compound	symmetry	case	method	strain energy [meV per atom]	shear stress component [GPa]
InPd5	Cmmm	+3.6% [010]/[100] shear strain	PET-OMAD-S (machine-learned potential)	4.821	2.847